Computed values

Q: What does MS-B86bl give for the (110) surface of MgAgSn [F-43m] (4.6 Å film)?
A: The work function is 4.07 eV.

Q: What does BLYP give for Ni₂SeTe₂(001) [P1̄, no. 2] (9.9-Å-thick slab)?
A: The work function is 4.37 eV.